Simulation summary

A (110) slab of ordered Sc$_{0.8}$In$_{0.2}$N in I4/mmm (slab thickness = 4.6 Å) was studied in DFT (PBE), where its ionization potential equals 3.7 eV.
Within DFT (PBEsol), a (11-20) film of ScAlN2 (about 8 Å thick ({110} on the underlying cubic axes)) is found to have an ionization potential of 3.7 eV.
Within HSE06@PBE, a (11-20) slab of caesium oxide in R-3m (slab thickness = 4.3 Å) is found to have an ionization potential of 3.2 eV.
A (11-20) slab of ordered PbS$_{0.5}$Se$_{0.5}$ in P3m1 (slab thickness = 7.6 Å) was studied in HSE06@PBE, where its ionization potential equals 5.0 eV.
The (001) surface of pyrite FeS2 in Pa-3 (10.7 Å film) was studied in PW91 (remark: doubtful), where its ionization potential equals 5.0 eV.
Within DFT (PBEsol), a (110) slab of ordered Mg$_{0.6}$Zn$_{0.4}$O in I4/mmm (slab thickness = 4.2 Å) is found to have an ionization potential of 4.8 eV.
A (110) slab of yttrium scandium indium nitride YScInN$_{3}$ in I4mm (slab thickness = 4.7 Å) was studied in hybrid DFT (HSE06), where its ionization potential equals 4.1 eV.
A (010) slab of ordered Ga$_{0.25}$Al$_{0.75}$P$_{0.25}$As$_{0.75}$ in Cm (slab thickness = 8.0 Å) was studied in DFT (r2SCAN), where its ionization potential equals 5.7 eV.
Within DFT-LDA, a (100) slab of Al$_{3}$AsP$_{2}$ in Pmn2$_{1}$ (slab thickness = 7.9 Å) is found to have an ionization potential of 5.7 eV.
A (11-20) slab of indium aluminum zinc oxide InAlZnO$_{4}$ in R3m (slab thickness = 6.6 Å) was studied in DFT (PBE), where its ionization potential equals 6.2 eV.
Within revPBE+D3, a (110) slab of rutile germania in P4$_{2}$/mnm (slab thickness = 12.5 Å) is found to have an ionization potential of 7.7 eV.
A (110) slab of rock-salt lead(II) sulfide (slab thickness = 4.2 Å) was studied in DFT (PBEsol), where its ionization potential equals 4.8 eV. In the lab, PbS (Fm-3m) shows an ionisation energy of 5 eV (photoemission threshold).
Within HSE06@PBE, a (001) slab of Ruddlesden-Popper barium orthoplumbate in I4/mmm (slab thickness = 20.1 Å) is found to have an ionization potential of 5.2 eV.
A (11-20) slab of ordered Na$_{1.5}$Li$_{1.5}$Sb in P3m1 (slab thickness = 7.6 Å) was studied in HSE06@PBE, where its ionization potential equals 3.7 eV.
Within DFT (PBEsol), a (11-20) slab of ordered In$_{0.75}$Ga$_{0.25}$N in R3m (slab thickness = 5.2 Å) is found to have an ionization potential of 5.1 eV.
A (010) slab of ordered Mg$_{0.25}$Zn$_{0.75}$O in Cm (slab thickness = 4.9 Å) was studied in DFT (PBE), where its ionization potential equals 5.8 eV.
Within optB86b-vdW, a sheet of ordered In$_{0.5}$Al$_{0.5}$Te (remark: doubtful) is found to have an ionization potential of 5.1 eV.
Within DFT-LDA, a (11-20) slab of ordered In$_{0.25}$Ga$_{0.5}$Sc$_{0.25}$N in P3m1 (slab thickness = 6.7 Å) is found to have an ionization potential of 5.2 eV.
Within DFT (r2SCAN), a sheet of Mg2H2O3 in P-3m1 (1 layer) is found to have an ionization potential of 4.0 eV.
Within PBEsol+D3(BJ), a (101) slab of bismuth oxytelluride in I4/mmm (slab thickness = 7.6 Å) is found to have an ionization potential of 4.1 eV.
A sheet of boron phosphide in P-6m2 (3-layer) was studied in rev-vdW-DF2, where its ionization potential equals 5.3 eV.
Within rev-vdW-DF2, a sheet of titanium chromium chloride TiCrCl$_{6}$ in C2 (2-layer) is found to have an ionization potential of 5.4 eV.
A sheet of aluminium chloride in C2/m (3-layer) was studied in DFT-LDA, where its ionization potential equals 7.6 eV.
Within HSE06@PBE, a (11-20) slab of w-boron nitride (slab thickness = 7.7 Å) is found to have an ionization potential of 7.5 eV.